Compound & Symmetry & Functional & Fröhlich polaron coupling constant for the carrier type with stronger coupling, using phonons from r2SCAN \\
\hline
MgZn₃Te₄ & No. 121 & r2SCAN's bands and phonons, by Fröhlich's formula & 0.7 \\